ordered Cs0.5Na0.5SnSb [P-3m1] by DFT-r2SCAN (remark: doubtful) → lowest optical phonon at the zone centre (negative if imaginary) -91.80 cm⁻¹
ordered Rb0.75Na0.25I [Cmmm] by DFT-PBEsol → lowest optical phonon at the zone centre (negative if imaginary) 25.28 cm⁻¹, mean electronic relative permittivity 3.004, long-wavelength refractive index (mean over directions) 1.733
YPd [Cmcm], -2.4% uniaxial strain along [010] by MEAM (force field) → lowest optical phonon at the zone centre (negative if imaginary) 19.02 cm⁻¹
RbCs2As [Fm-3m] by vdW-DF3-opt1 → lowest optical phonon at the zone centre (negative if imaginary) 52.01 cm⁻¹
ordered Rb0.5Na0.5MgBi [P4mm] by SG4 → lowest optical phonon at the zone centre (negative if imaginary) 50.36 cm⁻¹
MoTi2Al [Fm-3m], in the unit cell of MoMn2Al by DFT-PBEsol → lowest optical phonon at the zone centre (negative if imaginary) 237.9 cm⁻¹
InGa3P3Sb [Pm], +6.75% shear strain between [010] and [100] by DFT-r2SCAN → lowest optical phonon at the zone centre (negative if imaginary) 50.72 cm⁻¹
CsRb2As [Fm-3m] by DFT-r2SCAN → lowest optical phonon at the zone centre (negative if imaginary) 50.43 cm⁻¹
VSn2I6 [C2/m] by rVV10 → lowest optical phonon at the zone centre (negative if imaginary) 15.70 cm⁻¹
ordered YHf0.5Zr0.5NO2 [C2] by MACE-MPA-0+D3(BJ) (machine-learned potential) → lowest optical phonon at the zone centre (negative if imaginary) 100.4 cm⁻¹
Cd6Se2TeS3 [P1] by PET-MAD-S 1.6 (machine-learned potential) → lowest optical phonon at the zone centre (negative if imaginary) 34.96 cm⁻¹
Cu2GeSSe2 [Cmc21], -1.2% biaxial strain in the (010) plane by MACE-MPA-0 (machine-learned potential) → lowest optical phonon at the zone centre (negative if imaginary) 46.24 cm⁻¹